Calculated properties

| formula | symmetry | method | result |
|---|---|---|---|
| CuPtF6 | R-3, #148 | DFT (PBEsol) | stiffness matrix element C13 36.47 GPa; stiffness matrix element C33 88.89 GPa; stiffness matrix element C44 14.98 GPa; largest atomic spin magnetic moment 0.660 μ_B; ν (Hill average) 0.324; isotropic aggregate VP 3.023 km/s |
| HfNb3O6 | R-3 | DFT (PBEsol) | stiffness matrix element C13 102.8 GPa; stiffness matrix element C33 226.6 GPa; stiffness matrix element C44 85.60 GPa; ν (Hill average) 0.303; isotropic aggregate VP 5.940 km/s; transverse acoustic velocity vT in polycrystalline form 3.159 km/s |
| ZrAu | P4/nmm, #129 | r2SCAN meta-GGA | stiffness matrix element C13 107.6 GPa; stiffness matrix element C33 206.9 GPa; stiffness matrix element C44 73.87 GPa; ν (Hill average) 0.308; isotropic aggregate VP 4.261 km/s; transverse acoustic velocity vT in polycrystalline form 2.246 km/s |
| TaPd2Ga | P4/mmm, #123 | DFT (PBEsol) | stiffness matrix element C13 177.6 GPa; stiffness matrix element C33 241.9 GPa; stiffness matrix element C44 103.0 GPa; direction-averaged ωp 6.009 eV; free-carrier plasma energy in the ab plane 6.258 eV; product of resistivity and electron mean free path, averaged over directions 8.735 10⁻¹⁶ Ω m² |
| MoInO4 | I41md | DFT (PBEsol) | stiffness matrix element C13 147.3 GPa; stiffness matrix element C33 355.8 GPa; stiffness matrix element C44 75.50 GPa; maximum phonon frequency at Γ (simulation cell) 707.5 cm⁻¹; largest atomic spin magnetic moment 0.528 μ_B; ν (Hill average) 0.354 |
| Sc5Ga3N8 | P4mm | DFT (PBEsol) | stiffness matrix element C13 142.2 GPa; stiffness matrix element C33 385.6 GPa; stiffness matrix element C44 162.2 GPa; ν (Hill average) 0.222; isotropic aggregate VP 8.682 km/s; transverse acoustic velocity vT in polycrystalline form 5.189 km/s |
| SrZnC2O6 | R-3, #148 | DFT (PBEsol) | stiffness matrix element C13 66.25 GPa; stiffness matrix element C33 98.51 GPa; stiffness matrix element C44 31.44 GPa; ν (Hill average) 0.349; isotropic aggregate VP 5.870 km/s; transverse acoustic velocity vT in polycrystalline form 2.825 km/s |
| Sb2CrO2Te3 | I4/mmm, #139 | DFT (PBEsol) | stiffness matrix element C13 38.84 GPa; stiffness matrix element C33 113.0 GPa; stiffness matrix element C44 11.02 GPa; largest atomic spin magnetic moment 3.054 μ_B; ν (Hill average) 0.366; isotropic aggregate VP 3.740 km/s |